Q: What does DFT-r2SCAN give for an O atom (bonded to 3 In and 1 Ga; 3.28 Å from the defect) at an O vacancy holding one H (charge +1; as H on metal; the missing O was bonded to 1 In, 1 Ga and 2 Zn; nearest metals Zn at 2.0 Å, Zn at 2.0 Å, Ga at 2.2 Å, In at 2.9 Å and Zn at 3.1 Å) in amorphous oxide with a metal composition of In:Ga:Zn = 2:1:2 (remark: not checked against measurements; a learned potential made the glass; includes a lasting rearrangement of the glass; without the cell's charged background, about 0.2 eV higher per unit of positive charge; with the core hole its sign may differ)?
A: The initial-state ΔBE(O 1s) vs. the O mean in the defect-free film is 0.10 eV and the change in the atom's initial-state O 1s binding energy on introducing the defect is 0.24 eV.

Q: What does DFT-r2SCAN give for an O atom (bonded to 1 In, 2 Ga and 1 Zn; 2.70 Å from the defect) at an O vacancy (charge 0; the missing O was bonded to 1 In, 1 Ga and 1 Zn; nearest metals Zn at 1.6 Å, Ga at 1.9 Å, In at 1.9 Å, Ga at 2.6 Å and Ga at 3.0 Å) in amorphous InGaZnO4 (remark: not checked against measurements; a learned potential made the glass; with the core hole its sign may differ)?
A: The initial-state ΔBE(O 1s) vs. the O mean in the defect-free film is -0.17 eV and the change in the atom's initial-state O 1s binding energy on introducing the defect is 0.01 eV.